r2SCAN+rVV10 run on a-SiO2 slab with 4.1 surface OH per nm², tetrakis(ethylmethylamido)hafnium adsorbed on a full inhibitor layer of bis(dimethylamino)dimethylsilane (bound by SiMe2(NMe2)2 + H* → SiC4H12N* + C2H7N; 2.1 per nm²), less one molecule per cell,, 1.45 nm² supercell (remark: one patch of a glass that a learned potential made; the reference layer relaxed to a lower form; the slab has a lower form) finished: d(H_ads–O_surf), shortest = 2.51 Å, z-position of the precursor Hf relative to the top heavy atom of the undisturbed layer = 1.3 Å, Q_Bader(adsorbate) = 0.01 e